Calculated properties

Calculations on MoSeTe (P3̄m1) with PBE+D3(BJ) yield an E_form of -0.45 eV atom⁻¹.

Calculations on PtPd3Ge2Si2 (Pm) (+6.75% shear strain between [010] and [001]) with PBEsol yield a density of states N(E) averaged over approximately E_F ± 0.2 eV of 0.266 states/eV per atom, an energy difference ΔE with respect to the unstrained lattice of 16.75 meV atom⁻¹ and a τ of 5.103 GPa.